We ran DFT-r2SCAN on RuSi (Pm-3m) ([001] shear on (110) at fixed hydrostatic p = 8 GPa, other σ_ij relaxed, σ and ε taken with respect to the unsheared state at p) (remark: past the first instability in r2SCAN) and found that its strain enthalpy at 35% shear strain is 366.1 meV/atom.